Simulation summary

[GGA-PBEsol] Nb4AlSiC2 (P-6m2, no. 187), germanium at the silicon position (Ge_Si), 1 in 4: ΔE_sub = 0.14 eV